First-principles data

SnO2 (P42/mnm) with a substitutional vanadium concentration of 1.1×10²¹ cm⁻³ (4.17% of the tin positions), periodic array of neutral dopants, at the undoped r2SCAN lattice, no spin-orbit coupling; TASK on r²SCAN geometries (remark: not checked against measurements); theoretical mean energy of the lowest majority-spin impurity band in the gap (above the valence band edge): 1.20 eV; theoretical bottom of the lowest majority-spin impurity band in the gap (above the valence band edge): 1.19 eV; theoretical top of the lowest majority-spin impurity band in the gap (above the valence band edge): 1.20 eV; filling of the lowest majority-spin impurity band in the gap: 100 %; share on V of the lowest majority-spin impurity band in the gap: 84 %; share on V's neighbors of the lowest majority-spin impurity band in the gap: 6 %
AlSb (F-43m) with O on 3.12% of the Sb sites (5.4×10²⁰ cm⁻³), periodic array of neutral dopants, at the undoped r2SCAN+rVV10 lattice, site symmetry 3m, no spin-orbit coupling; HSE06 on r²SCAN geometries (remark: not checked against measurements); theoretical mean energy of the lowest majority-spin impurity band in the gap (above the valence band edge): 0.42 eV; theoretical bottom of the lowest majority-spin impurity band in the gap (above the valence band edge): 0.17 eV; theoretical top of the lowest majority-spin impurity band in the gap (above the valence band edge): 0.48 eV; filling of the lowest majority-spin impurity band in the gap: 100 %; share on O of the lowest majority-spin impurity band in the gap: 6 %; share on O's neighbors of the lowest majority-spin impurity band in the gap: 25 %